Calculated properties

According to DFT (PBE), a two-dimensional structure of HfSe2Te2Zr (+3% in-plane biaxial strain) has an EA of 4.88 eV.
According to PBE+D4, a sheet of GaTe (on the lattice of GaSe) has an EA of 3.60 eV.
According to r2SCAN+D3(BJ), a two-dimensional structure of BiSbSeTe2 (+1.5% in-plane biaxial strain) (remark: doubtful) has an EA of 4.32 eV.
According to DFT-LDA, a two-dimensional structure of SeTeW (remark: doubtful) has an EA of 4.06 eV.
At the hybrid DFT (HSE06) level, a two-dimensional structure of chromium oxide bromide shows an EA of 3.97 eV.
At the rev-vdW-DF2 level, a sheet of CdPb3O4 (+2.4% biaxial strain in its plane) (remark: doubtful) shows an EA of 3.03 eV.
At the DFT-LDA level, a two-dimensional structure of Al2GaIn3Se6 (remark: doubtful) shows an EA of 4.62 eV.
At the DFT (r2SCAN) level, a two-dimensional structure of ordered GaSe0.5S0.5 (remark: doubtful) shows an EA of 3.71 eV.
According to DFT (PBEsol), a two-dimensional structure of Br2NbSSe has an EA of 3.79 eV.
According to DFT-LDA, a two-dimensional structure of molybdenum(IV) selenide has an EA of 3.96 eV.
According to PW91, a two-dimensional structure of GaHO2 (in the AuHO2 lattice) has an EA of 4.09 eV.
According to DFT (PBEsol), a two-dimensional structure of diarsenic triselenide (uniaxial Δa/a0 = -1.2%, with a the shortest lattice vector) has an EA of 4.30 eV.
According to MS2, a two-dimensional structure of ordered SnS0.5Se0.5 has an EA of 3.30 eV.
At the DFT-LDA level, a two-dimensional structure of tungsten(IV) selenide (in the WS2 lattice) shows an EA of 3.80 eV.
According to DFT (r2SCAN), a two-dimensional structure of ordered W0.5Mo0.5S2 (+1% in-plane biaxial strain) has an EA of 4.38 eV.
At the HSE06@PBE level, a two-dimensional structure of ordered W0.5Mo0.5Se2 (+1.2% in-plane biaxial strain) (remark: doubtful: the step to a band edge, which was taken from another method's bands, may not hold here) shows an EA of 3.37 eV.
At the DFT (PBEsol) level, a sheet of GeBiSbTe4 (+3% biaxial strain in its plane) (remark: doubtful) shows an EA of 4.74 eV.
At the DFT (PBE) level, a two-dimensional structure of PdPtS2Se2 (uniaxial Δa/a0 = +1.5%, with a the shortest lattice vector) (remark: doubtful) shows an EA of 4.49 eV.
According to DFT (PBEsol), a sheet of Bi2S3 has an EA of 4.46 eV.
According to DFT (PBEsol), a two-dimensional structure of BaO4Sn3 (remark: doubtful) has an EA of 3.48 eV.
According to DFT (PBE), a sheet of C (+3% uniaxial strain along a shortest lattice vector) has an EA of 4.52 eV.
At the DFT (PBEsol) level, a two-dimensional structure of PtSe4Sn (+2.4% in-plane biaxial strain) shows an EA of 4.70 eV.
At the PBE0@PBE level, a sheet of AuAlSe2 (+1.5% biaxial strain in its plane) (remark: doubtful) shows an EA of 4.14 eV.
At the PBE+D3(BJ) level, a two-dimensional structure of calcium diiodide shows an EA of 2.70 eV.
According to DFT (r2SCAN), a sheet of As2STe2 (remark: doubtful) has an EA of 5.29 eV.
At the hybrid DFT (HSE06) level, a two-dimensional structure of PbSb2Te4 shows an EA of 4.18 eV.
At the PBEsol+D3 level, a sheet of Sb2S3 (-1% biaxial strain in its plane) shows an EA of 5.04 eV.
At the r2SCAN+D3(BJ) level, a two-dimensional structure of O4Sn3Sr (remark: doubtful) shows an EA of 3.64 eV.
According to DFT-LDA, a two-dimensional structure of Ga6S2SeTe3 (remark: doubtful) has an EA of 4.22 eV.
At the PBE+D3(BJ) level, a two-dimensional structure of OSSn2 (-2% in-plane biaxial strain) (remark: doubtful) shows an EA of 3.48 eV.
According to DFT (r2SCAN), a sheet of PbO (+1.5% uniaxial strain in its plane, at right angles to a shortest lattice vector) has an EA of 1.85 eV.
According to HSE06@PBE, a two-dimensional structure of MoSeTe (uniaxial Δa/a0 = -3%, with a the shortest lattice vector) (remark: doubtful) has an EA of 3.09 eV.